Computed values

Q: What does r2SCAN+rVV10 give for monoclinic C12H10Br6CuN2O2 (#14)?
A: The computed energy band gap is 1.4 eV.

Q: What does DFT-HSE06 give for hcp Ar (#194)?
A: The computed energy band gap is 10.4 eV.
In the lab, Ar (fcc, Fm-3m) shows a band gap of 14.15 eV.

Q: What does DFT-HSE06 give for LuPuO4 (P4/mmm)?
A: The computed energy band gap is 1.3 eV.

Task: estimate the GW (G0W0@r2SCAN) result for In2SeS2 (P-3m1).
Answer: computed energy band gap 1.2 eV